Simulation summary

With r²SCAN, we obtain for monoclinic Sr5Mg (C2/m, #12) a shear modulus of 8.0 GPa, a Young's modulus of 19.9 GPa, a Poisson ratio of 0.25, a density of 2.53 g/cm³, a hydrostatic bulk modulus of 13.3 GPa and a universal anisotropy index of 1.1.